First-principles data

tetragonal AgGaSe2(101)/cubic KBr(110)
functional: r²SCAN+rVV10 with HSE06 band edges
valence offset (film less substrate): 1.87 eV
conduction offset (film less substrate): -2.26 eV